HSE06 ΔSCF predicts that a Ge atom (bonded to 1 Si at 2.40 Å and 2 Ge at 2.44 to 2.58 Å; 2.1 Å from the defect's centre; 6.3 Å into the Si0.5Ge0.5 from the interface) at a Si vacancy (charge 0; 4.9 Å into the Si0.5Ge0.5 from the interface) in a stack of pseudomorphic Si0.5Ge0.5 on Si(001) (remark: atoms' shifts narrowly missed their lab check; one small model of the interface) has a Ge 2p core-level shift relative to the same atom in the defect-free structure of -0.06 eV.
PBEsol ΔSCF on r²SCAN geometries predicts that the Ge_La–Y_La complex in A-La2O3 (charge -3, atom: Ge with 2 O at 1.99 to 2.09 Å and 1 La at 3.17 Å, part of the defect) (remark: such values missed their lab check) has a Ge 2p BE shift referenced to the germanium-on-lanthanum defect with charge +1 of -2.58 eV.
HSE06 ΔSCF on r²SCAN geometries predicts that P on Ge's site next to a vacancy of Ge in alpha-quartz GeO2 [P3121] (charge -3, atom: Ge with 5 O at 1.80 to 1.90 Å and 1 Ge at 2.68 Å, 1.9 Å from the defect) (remark: such values missed their lab check) has a Ge 2p core-electron binding energy shift (ΔCEBE) relative to the pristine lattice of -2.09 eV.